Computed values

We ran r2SCAN on tetragonal RbClF (I4/mmm, tetragonal) (remark: doubtful) and found that its hole eff. mass (directional harmonic avg.) is 3.672 m_0. When rhombohedral KAlS2 (R-3m, rhombohedral) is calculated with PET-OMAD-S (machine-learned potential), the formation enthalpy is -1.23 eV atom⁻¹. When MgSn2Se2Te (P3m1) is calculated with r2SCAN, the formation enthalpy is -0.62 eV atom⁻¹. We ran HSE06 on Na3CrMo2O6 (C2/m) (remark: not the ground state) and found that its calculated VBM–CBM gap is 0.96 eV. We ran r²SCAN+D3(BJ) on triclinic GaAl4PN4 (P1, triclinic) (remark: doubtful: it includes the strain energy of another functional's geometry) and found that its formation enthalpy is -1.16 eV atom⁻¹. When orthorhombic TiCo5 (Cmmm, orthorhombic) is calculated with PBEsol, the volume is 10.9 Å^3/atom. We ran r2SCAN on monoclinic ordered IrAsTe0.5Se0.5 (P21, monoclinic) and found that its average high-frequency dielectric constant is 16.37 and its orientationally averaged refractive index in the long-wavelength limit is 4.046. We ran LDA on rhombohedral Ga7AlAs7Bi (R3m, rhombohedral) and found that its calculated VBM–CBM gap is 0.00 eV. When cubic TiNiCuAl (F-43m, cubic) is calculated with rMS-RPBEl, the volume is 13.1 Å^3/atom. We ran r2SCAN on trigonal GeSiCSn (P3m1, trigonal) and found that its formation enthalpy is 0.36 eV atom⁻¹. We ran MACE-MPA-0 (machine-learned potential) on cubic MoMn2Al (Fm-3m, cubic) (-4.5% biaxial strain in (001), no Poisson relaxation) and found that its strain-induced change in total energy is 85.39 meV atom⁻¹ and its half-trace of the in-plane stress tensor (compression negative) is -26.88 GPa. When Fr2K2Br3Cl (Pm) is calculated with r2SCAN, the average high-frequency dielectric constant is 2.493 and the orientationally averaged refractive index in the long-wavelength limit is 1.579.